First-principles data

- As1 Cd1 I1 Zn1 (Pna2_1): r2SCAN+rVV10 density 5.31 g/cm³, energy above competing phases 17 meV/atom, cohesive energy 2.25 eV/atom
- Mg4As2Te (P63/mmc): r2SCAN density 3.92 g/cm³, energy above competing phases 40 meV/atom, cohesive energy 2.95 eV/atom
- B3 Hf2 (Cmcm): r2SCAN density 11.67 g/cm³, energy above competing phases 7 meV/atom, cohesive energy 7.21 eV/atom, states at Fermi level 0.23 per eV per atom
- F4 Ta1 (I4/mmm): r2SCAN+D4 density 6.43 g/cm³, energy above competing phases 122 meV/atom
- B3 Co1 Re3 (Cmcm): r2SCAN density 15.64 g/cm³, energy above competing phases 129 meV/atom, cohesive energy 6.66 eV/atom, states at Fermi level 0.56 per eV per atom
- LiReO4 (P-1): r2SCAN density 4.95 g/cm³, energy above competing phases -154 meV/atom, cohesive energy 5.41 eV/atom; vs experiment: density = 4.81 g/cm³
- Ba1 Bi1 F1 Se2 (P4/nmm): optB86b-vdW density 6.43 g/cm³, energy above competing phases 31 meV/atom
- Al2 As1 Be1 In1 Se3 Te1 (P1): r2SCAN density 4.52 g/cm³, energy above competing phases 51 meV/atom, cohesive energy 3.64 eV/atom
- Cd7 Cl12 F6 Pb1 (P312): r2SCAN density 4.33 g/cm³, energy above competing phases 20 meV/atom, cohesive energy 2.86 eV/atom
- Ac2 Co1 Si1 (R3m): optB86b-vdW density 7.84 g/cm³, energy above competing phases 52 meV/atom, states at Fermi level 0.84 per eV per atom
- Gd2 La2 O7 S3 Si2 (I4_1/amd): r2SCAN density 5.63 g/cm³, energy above competing phases -7 meV/atom, cohesive energy 6.56 eV/atom
- Bi1 Lu1 Mg2 O6 (R3): r2SCAN density 7.27 g/cm³, energy above competing phases 48 meV/atom, cohesive energy 5.16 eV/atom
- B4 Fe3 Ga1 (Pmmm): r2SCAN density 6.78 g/cm³, energy above competing phases 122 meV/atom, cohesive energy 5.28 eV/atom, states at Fermi level 0.28 per eV per atom
- Os1 S1 Si1 (Pmn2_1): r2SCAN+rVV10 density 9.12 g/cm³, energy above competing phases 82 meV/atom, cohesive energy 5.92 eV/atom
- Cu6 Dy1 Na1 O8 (Pm-3): r2SCAN+U density 6.79 g/cm³, energy above competing phases 12 meV/atom
- Sr13Nb4O23 (C2): r2SCAN density 5.05 g/cm³, energy above competing phases 40 meV/atom, cohesive energy 5.96 eV/atom
- As1 Cu3 S4 (P-43m): r2SCAN density 4.50 g/cm³, energy above competing phases 37 meV/atom, cohesive energy 3.57 eV/atom, states at Fermi level 0.24 per eV per atom; vs experiment: As1 Cu3 S4 (enargite, Pmn21): density = 4.43 g/cm³
- Al2 Mo1 Si2 Ti1 (Amm2): r2SCAN density 4.83 g/cm³, energy above competing phases 118 meV/atom, cohesive energy 4.87 eV/atom, states at Fermi level 0.25 per eV per atom
- La1 N4 (I4_1/amd): r2SCAN+rVV10 density 3.41 g/cm³, energy above competing phases 198 meV/atom, cohesive energy 5.17 eV/atom, states at Fermi level 0.37 per eV per atom
- Ca3 Ge1 S4 Y2 (C2/m): r2SCAN density 3.55 g/cm³, energy above competing phases 44 meV/atom, cohesive energy 5.14 eV/atom, states at Fermi level 0.03 per eV per atom
- Hf4 N9 Y4 (Immm): r2SCAN density 8.40 g/cm³, energy above competing phases 29 meV/atom, cohesive energy 6.94 eV/atom, states at Fermi level 0.12 per eV per atom
- F6 Ga1 In1 Mg1 (Pnma): r2SCAN density 3.99 g/cm³, energy above competing phases 0 meV/atom, cohesive energy 4.34 eV/atom
- Cd1 Hg2 S3 (Cmc2_1): r2SCAN+rVV10 density 6.64 g/cm³, energy above competing phases 32 meV/atom, cohesive energy 2.40 eV/atom
- Hf3 Ni1 S6 (R3): r2SCAN density 6.54 g/cm³, energy above competing phases 3 meV/atom, cohesive energy 5.77 eV/atom
- C2 Hf1 Te1 Zr2 (P6_3/mmc): r2SCAN density 8.78 g/cm³, energy above competing phases 45 meV/atom, cohesive energy 6.89 eV/atom, states at Fermi level 0.17 per eV per atom
- Au1 S2 Tl1 (P42_12): r2SCAN density 7.60 g/cm³, energy above competing phases 10 meV/atom, cohesive energy 3.11 eV/atom
- S1 Se4 Si5 Ti5 (P4/n): r2SCAN density 4.95 g/cm³, energy above competing phases 24 meV/atom, cohesive energy 4.95 eV/atom, states at Fermi level 0.11 per eV per atom
- orthorhombic CuS: r2SCAN density 4.74 g/cm³, energy above competing phases 8 meV/atom, cohesive energy 3.71 eV/atom, states at Fermi level 0.28 per eV per atom; vs experiment: CuS (P63/mmc): cohesive energy = 670.2 kJ/mol (298.15 K, atomisation enthalpy at 298 K); CuS (hexagonal, P63/mmc): density = 4.68 g/cm³ (293 K)
- Ba5 F2 Hf2 Lu2 O11 (I4/mmm): r2SCAN density 7.57 g/cm³, cohesive energy 6.56 eV/atom
- LaRh2B2 (I4/mmm): PBEsol density 8.19 g/cm³, states at Fermi level 0.32 per eV per atom
- Mg2 Pt2 Sb1 Te1 (P-4m2): r2SCAN density 9.04 g/cm³, energy above competing phases 41 meV/atom, cohesive energy 4.04 eV/atom, states at Fermi level 0.26 per eV per atom
- B6 Ba3 Ca5 N12 Na2 (P-1): r2SCAN density 3.49 g/cm³, energy above competing phases 2 meV/atom, cohesive energy 5.29 eV/atom